La2Se3 (space group P-3m1, trigonal), gap: HSE06, wavelength: 589, thickness: 500 by r²SCAN with independent particles and HSE06's gap → electronic permittivity by independent particles 6.92
Cs2HgSnS4 (space group I-42m, tetragonal) by r²SCAN+rVV10 → net magnetic moment 0.00 μB/atom